Simulation summary

DFT-PBEsol run on Ga2AlNAs2 (I-4m2) finished: density = 4.966 g/cm³, mean distance to the nearest neighbour = 2.247 Å, lattice constant a = 3.744 Å, lattice constant c = 15.76 Å, mean distance from the N site to its 4 nearest neighbours = 2.097 Å
DFT-PBEsol run on Al (Fm-3m), +0.5% uniaxial strain along [110] finished: density = 2.761 g/cm³, mean distance to the nearest neighbour = 2.835 Å, shortest distance from Al to its first shell of neighbours = 2.835 Å, longest distance from Al to its first shell of neighbours = 2.853 Å, mean transverse strain = -0.090 %; vs measured: unstrained Al (face-centered cubic, Fm-3m): density = 2.6989 g/cm³
RPBE run on germanium carbide (GeC) (R-3m), +2.4% uniaxial strain along [0001], other dimensions held finished: electron effective mass = 0.30 electron masses
DFT-PBE run on bcc molybdenum finished: bulk modulus = 261 GPa; vs measured: bulk modulus = 272.5 GPa (298 K, isothermal)
GW (G₀W₀@PBE) run on rubidium telluride (Rb2Te) (Fm-3m), on the lattice of K2Te finished: theoretical smallest direct gap = 4.032 eV
DFT-PBEsol run on HfWCN (P3m1), on the lattice of NbWCN finished: density of states within about 0.2 eV of the Fermi level = 0.337 states/eV per atom, mean Fermi velocity = 3.830 10⁵ m/s, Drude plasma energy (mean over directions) = 3.733 eV, Drude plasma energy (in the basal plane) = 4.478 eV, resistivity times mean free path, ρλ (mean over directions) = 15.41 10⁻¹⁶ Ω m², resistivity times mean free path, ρλ (in the basal plane) = 10.74 10⁻¹⁶ Ω m²
rSCAN run on YAlN2 (P3m1) (remark: doubtful: it includes the strain energy of another functional's geometry) finished: formation energy = -1.4 eV per atom
PBE+D3(BJ) run on SrMgO2 (P4/mmm) finished: theoretical band gap = 1.8 eV